1. KEuPdO3 (C2/m, monoclinic): PBEsol+U maximum polar-mode LO frequency ωLO 753 1/cm
2. SrGe2O5 (P-1, triclinic): r2SCAN maximum polar-mode LO frequency ωLO 831 1/cm
3. Sc2HfVO6 (R3, rhombohedral): r2SCAN+U and HSE06 maximum polar-mode LO frequency ωLO 711 1/cm
4. orthorhombic BaNb2O6 (C222_1, orthorhombic): r2SCAN maximum polar-mode LO frequency ωLO 901 1/cm